First-principles data

1. Pd$_{2}$Si [P$\bar{6}$2m], freestanding 0.19-nm-thick (0001)-oriented thin film, thickness 1 atomic layer, Pd/Si-terminated on both sides and cleaved 1.75 Å above the nearest underlying Pd/Si layer, T = 300 K, current flowing along [1$\bar{1}$00]: PBEsol on rescaled r²SCAN geometries (remark: not checked against measurements) CRTA conductivity divided by the bulk value at identical τ 4.29
2. TiSi [Pnma], freestanding 1.3-nm-thick (100)-oriented thin film, 16 atomic planes, Ti termination top and bottom, bulk-truncated d$_{12}$(Ti–Si) = 0.86 Å, 300 K, I ∥ [010]: RPBE on rescaled r²SCAN geometries (remark: not checked against measurements; very sensitive to the Fermi level) CRTA conductivity divided by the bulk value at identical τ 0.260
3. RhSi [P2$_{1}$3], freestanding 0.44-nm-diameter nanowire oriented along the [110] direction, 8-atom Rh$_{4}$Si$_{4}$ repeat unit, axial transport at 300 K: PBEsol on rescaled r²SCAN geometries (remark: not checked against measurements; partly reconstructed from the ideal cut; run without spin, though it may be magnetic) CRTA conductivity divided by the bulk value at identical τ 10.4